With r2SCAN meta-GGA, we obtain for a Zn atom (bonded to 5 O; 2.60 Å from the defect) at interstitial H (charge -1; as a hydroxyl; nearest metals Zn at 2.5 Å, Ga at 2.5 Å, Zn at 2.6 Å, Ga at 2.7 Å and Zn at 2.8 Å) in amorphous In-Ga-Zn oxide (In:Ga:Zn = 1:1:2) (remark: not checked against measurements; a learned potential made the glass; metals trap two of the electrons, and in HSE06 such forms are almost never as stable as charge +1; includes a lasting rearrangement of the glass; without the cell's charged background, about 0.2 eV higher per unit of positive charge; with the core hole its sign may differ) a ΔE_B(Zn 1s, initial state) with respect to the pristine-film Zn average of -0.22 eV and a Zn 1s binding energy shift in the initial-state approximation, relative to the same atom without the defect of 0.12 eV.